DFT results

r²SCAN gives tetragonal SrCa3Mg4 (P4/mmm) a formation energy of -0.07 eV per atom.

optPBE-vdW predicts that tetragonal Ga2AsBi (I-42d) has a formation energy of -0.14 eV per atom.

r²SCAN+rVV10 predicts that tetragonal Ni4In5 (I4/mmm) has a formation energy of 0.21 eV per atom.

mBEEF gives monoclinic Hf4Mo (C2/m) (remark: doubtful: it includes the strain energy of another functional's geometry) a formation energy of 0.02 eV per atom.

LDA+SOC predicts that rhombohedral BaAgCu2 (R-3m) has a formation energy of -0.03 eV per atom.

SG4 gives monoclinic Pd8AuGe2 (C2/m) (remark: doubtful: it includes the strain energy of another functional's geometry) a formation energy of -0.35 eV per atom.

r²SCAN gives CaZn2Sn2 (I4/mmm) (remark: doubtful: it includes the strain energy of another functional's geometry) a formation energy of -0.27 eV per atom.

optB88-vdW predicts that NbZn2In (P4/mmm) has a formation energy of -0.08 eV per atom.

BLYP predicts that monoclinic Pd6CoNi2Sn3 (C2/m) (remark: doubtful: it includes the strain energy of another functional's geometry) has a formation energy of -0.08 eV per atom.

PET-MAD-S 1.6 (machine-learned potential) predicts that wurtzite GeC has a formation energy of 0.36 eV per atom.

optB88-vdW gives orthorhombic ZrSi (Cmmm) a formation energy of -0.52 eV per atom. As measured, ZrSi (FeB type, Pnma) has a formation enthalpy of -37 kcal/mol (298 K).

HSE gives tetragonal MnPt4Zn (P4/mmm) (remark: not the ground state) a formation energy of -0.54 eV per atom.

r²SCAN+rVV10 gives rhombohedral Cu2Cr3VS8 (R-3m) a formation energy of -0.99 eV per atom.

r²SCAN gives rhombohedral Co5PdFe2 (R3m) a formation energy of 0.04 eV per atom.

r²SCAN gives Hf5Ir4Pd (P4/mmm) a formation energy of -0.93 eV per atom.

r²SCAN gives Cr7Ge (Pm-3) a formation energy of 0.26 eV per atom.

r²SCAN gives orthorhombic GaVO4 (Cmcm) a formation energy of -2.36 eV per atom.

GGA-PBEsol predicts that Sn3Ge4S3Se4 (R3m) has a formation energy of -0.32 eV per atom.

GGA-PBEsol gives cubic Rb2LiAlH6 (Fm-3m) a formation energy of -0.29 eV per atom.

HSE predicts that tetragonal UMn4Al8 (I4/mmm) (remark: doubtful: it includes the strain energy of another functional's geometry) has a formation energy of -0.09 eV per atom.

GGA-PBEsol predicts that Zn3Hg2Se5 (R3m) has a formation energy of -0.45 eV per atom.

r²SCAN gives orthorhombic Ta2C (Pnma) a formation energy of -0.71 eV per atom. Measurements on Ta2C (P-3m1) find a formation enthalpy of -210 kJ/mol, or -0.72 eV/atom (298.15 K).

r²SCAN predicts that trigonal SrTeWO6 (P3) has a formation energy of -2.22 eV per atom.

GGA-PBEsol gives monoclinic TiCoB2 (P21/c) a formation energy of -0.60 eV per atom.